Calculated properties

LAK on r2SCAN geometries run on amorphous InGaZnO4, O atom (bonded to 2 Ga and 1 Zn; 2.70 Å from the defect) at an O vacancy holding two H (charge 0; as two H on metals; the missing O was bonded to 2 In and 1 Ga; nearest metals In at 2.0 Å, Ga at 2.0 Å, In at 2.9 Å, Ga at 3.6 Å and Ga at 3.9 Å) (remark: such values missed their lab check; a learned potential made the glass; includes a lasting rearrangement of the glass) finished: ¹⁷O quadrupolar coupling constant C_Q = 4.92 MHz
r²SCAN run on silicon (Si) (space group Fd-3m), tellurium replacing silicon at the Shockley partial of 30° character, Burgers vector 1/6⟨112⟩, line along ⟨110⟩, glide plane (111), core structure: glide set, with its core atoms paired along the line, one defect per 15.4 Å of line finished: shortest interatomic distance from Te in the bulk crystal (charge state +2) = 2.63 angstrom, Löwdin charge of Te in the bulk, charge state +2 = 0.43 e
HSE run on HfZrO4 (space group Pc), Rh on Hf's site, an ordered alloy, in its lowest form at each charge (remark: the supercell may bias an open shell's anisotropy; not checked against measurements) finished: slope of the defect formation energy versus biaxial strain in the (001) plane (tensile positive) for charge state 0 = 6 meV/%, formation energy change per unit tensile strain under [100] uniaxial stress, defect charge 0 = -28 meV/%
r2SCAN-D4/SMD//B3LYP-D4 run on reaction of H3PO4 with GaCl2(H2O)–NH2 (model compound for GaN) that cleaves the Ga–N linkage in aqueous solution, 3 extra explicit H2O, [etchant] = 1 M, incoming ligand coordinates to the metal first (remark: this method missed its lab check; the change with temperature is unreliable; the metal has fewer neighbors than in many solids, so may react far more easily than its film; the metal may hold too few waters; ωB97M-V's barriers on metals are below measured ones) finished: log₁₀(k_TST/s⁻¹) per bond (80 °C, [etchant] = 1 M) = 4.5, log₁₀(k_TST/s⁻¹) per bond (160 °C, [etchant] = 1 M) = 4.2